DFT results

Task: estimate the DFT-r2SCAN result for Hf6RhAl2 in P-62m.
Answer: permittivity at 633 nm (ε1) 5.3 and permittivity at 633 nm (ε2) 19

Q: What does DFT-r2SCAN give for Cu15InAl4 in P4/mmm, no. 123?
A: The permittivity at 633 nm (ε1) is -8.1 and the permittivity at 633 nm (ε2) is 2.5.

Q: What does DFT-r2SCAN give for Zr3NbRh2 in P4/mmm, no. 123?
A: The permittivity at 633 nm (ε1) is -7.8 and the permittivity at 633 nm (ε2) is 21.

Q: What does DFT-r2SCAN give for Sn3As2P in I4/mmm?
A: The permittivity at 633 nm (ε1) is -5.3 and the permittivity at 633 nm (ε2) is 55.

Q: What does DFT-r2SCAN give for Rh6PtAl in C2/m?
A: The permittivity at 633 nm (ε1) is -29 and the permittivity at 633 nm (ε2) is 32.

Task: estimate the DFT-r2SCAN result for Pt2InSe3 in P-3m1, no. 164.
Answer: permittivity at 633 nm (ε1) 4.7 and permittivity at 633 nm (ε2) 15

Q: What does DFT-r2SCAN give for Hf2NiC in Cmcm, no. 63?
A: The permittivity at 633 nm (ε1) is 6.9 and the permittivity at 633 nm (ε2) is 18.

Task: estimate the DFT-r2SCAN result for C15 ZrFe2 in Fd-3m.
Answer: permittivity at 633 nm (ε1) -1.5 and permittivity at 633 nm (ε2) 28